Calculated properties

When oxygen at a Σ7 (0001) twist boundary in hexagonal close-packed ruthenium (boundary loaded with 0.75 solute atoms per nm²) is calculated with r²SCAN (remark: this method missed its lab check), the E_seg at the most stable site (reference: most stable site in bulk Ru, negative = bound) is -1.23 eV.